Computed values

## 4H-elemental silver, (0001) facet, 16.9 Å slab
PBE results
work function Φ: 4.40 eV
expt.: Ag (Fm-3m): work function = 4.3 eV (approximate)

## niobium diarsenide (C2/m), (110) facet, 6.2 Å slab
PBE results
work function Φ: 5.02 eV

## PdAuSn<sub>8</sub> (C222), (010) facet, 5.8 Å slab
LDA results
work function Φ: 4.17 eV

## Y<sub>2</sub>CSe (R-3m), (11-20) facet, 5.6 Å slab
PBEsol results
work function Φ: 3.10 eV

## MoFe<sub>2</sub>B<sub>4</sub> (Immm), (001) facet, 6.3 Å slab
r2SCAN results
remark: doubtful
work function Φ: 4.32 eV

## TiSSe, As<sub>S</sub> defect in a sheet, 25% As doping
LDA results
remark: doubtful
work function Φ: 6.06 eV

## tantalum mononitride, slab cut parallel to the (10-10) plane, approximately 8 Å thick
PBE results
work function Φ: 4.30 eV

## Ir<sub>2</sub>Co<sub>3</sub> (Immm), (001) facet, 19.4 Å slab
PBE results
work function Φ: 4.87 eV